We ran r2SCAN with semicore states on a Zn atom (bonded to 5 O at 1.99 to 2.19 Å) (the higher in coupling of 2 such) in amorphous InGaZnO4 of low density (5.24 g/cm³) (defect-free, quenched sample 5) (remark: such values missed their lab check; a learned potential made the glass) and found that its quadrupole coupling C_Q of ⁶⁷Zn is 19.9 MHz.